[MACE-MPA-0 (machine-learned potential)] ZrNi4P2 (P42/mnm, tetragonal): ΔE_f = -0.8 eV per atom
[SevenNet-l3i5 (machine-learned potential)] Cd3HgZn3S7 (R3m, rhombohedral), neutral zinc vacancy defect (VZn) (site 3 of 3), 42-atom cell, from the pure elements: energy of formation = 3.6 eV
[GGA-PBEsol] BaRuRhP2 (I-4m2, tetragonal): K_0 = 101 GPa
[GGA-PBEsol] SnZnTe2, neutral tellurium vacancy defect (VTe) (next to 3 Zn) in a sheet, 36-atom cell (remark: doubtful): electron affinity (EA) = 4.5 eV
[GGA-PBEsol] MgSiO3 post-perovskite (Cmcm, orthorhombic), titanium on the magnesium site (TiMg), 1 in 10: net spin magnetization integrated over the cell = 2 μ_B
[HSE] RhAu2Bi4 (C2/m, monoclinic), neutral rhodium on the gold site (RhAu) (next to 2 Au and 6 Bi), 28-atom cell: electronic density of states near the Fermi level (within about 0.4 eV) = 0.395 states/eV per atom
[GGA-PBEsol] δ′-Ti2N: electronic density of states near the Fermi level (within about 0.4 eV) = 0.466 states/eV per atom
[PBEsol+SOC] β-MgMoO4 (C2/m, monoclinic), gold on the magnesium site (AuMg) (site 2 of 2), 1 in 4: net spin magnetization integrated over the cell = 0.957 μ_B, maximum local spin moment = 0.470 μ_B, largest magnitude of the atomic orbital moment μ_L = 0.126 μ_B